crystal; space group; expt.; theory; theoretical band gap [eV]
hexagonal ZnCaOS; P6_3mc; band gap = 3.7 eV (hexagonal); DD-r²SCANH with spin-orbit coupling; 4.90